Calculated properties

formula  symmetry  case  theory  result
In2GaAs2Sb  P-3m1, #164  (10-10)-oriented surface, 10.2 Å film  v2-sregTM  work function 4.1 eV
AuCoS2  P2/c, #13  (010)-oriented surface, 16.6 Å film  DFT-HSE06  ionization energy 5.3 eV